Simulation summary

HfZrTi<sub>2</sub>O<sub>8</sub> (Pm), +3% uniaxial strain along [010] by MACE-MPA-0 (machine-learned potential) -> E<sub>strain</sub> 3.278 meV/atom, applied uniaxial stress (σ > 0 for tension) 2.864 GPa
CaFCl (P4/nmm) by LDA -> VRH shear modulus G 35.87 GPa, Young's modulus E in the Hill approximation 92.10 GPa, second-order elastic constant C<sub>11</sub> 123.6 GPa, second-order elastic constant C<sub>12</sub> 43.32 GPa, second-order elastic constant C<sub>13</sub> 54.89 GPa
Sb<sub>2</sub>SeTe<sub>2</sub>, isolated sheet, +0.75% uniaxial strain along a shortest lattice vector by WC -> hole effective mass (harmonic mean over directions) 0.565 m0
Zn6S3SeTe2 (P3m1), +0.8% biaxial strain in the (0001) plane by GGA-PBEsol -> cell volume per atom 22.8 Å3/atom